[r²SCAN+rVV10] amorphous HfO2 with 6.7 OH per nm², reaction HfCl4 → HfCl3* + Cl* at a full inhibitor layer of methanethiol (bound by MeSH + OH* → CH3S* + H2O; 3.3 per nm²), less one molecule per cell,, 1.19 nm² cell (remark: one patch of a glass that a learned potential made): length of the reacting Hf–O bond in the transition-state structure = 2.22 Å, min of the two reacting Cl-Hf distances at the TS = 2.67 Å, longer of the two Cl-Hf distances involved in the reaction at the transition state = 3.31 Å